| formula | system | theory | remark | segregation energy relative to the equivalent site in bulk RuAl (negative if bound), most stable site [eV] |
|---|---|---|---|---|
| interstitial O at the Σ3 (111)[11̄0] STGB in CsCl-structured RuAl | solute coverage 1.62 atoms/nm² | RPBE | not checked against measurements | -0.84 |